{"formula": "PtB (platinum monoboride)", "sg": "C2/m, no. 12", "xc": "PBEsol", "density of electronic states g(E) within roughly 0.4 eV on either side of the Fermi level [states/eV per atom]": 0.264}
{"formula": "Rb₂ZrClI₄Br", "sg": "I4mm, no. 107", "xc": "PBEsol", "average volume per atom [A^3/atom]": 38}
{"formula": "BaZn2O3", "sg": "Immm", "xc": "WC", "formation energy from the elements [eV atom⁻¹]": -2.1}
{"formula": "Cd2HgS2Te", "sg": "P3m1", "xc": "BEEF-vdW", "c44 [GPa]": 10.92, "ν_VRH": 0.354, "polycrystalline longitudinal elastic wave velocity v_l [km/s]": 3.188, "polycrystalline shear wave velocity [km/s]": 1.514, "θ_D from elastic constants [K]": 162.5}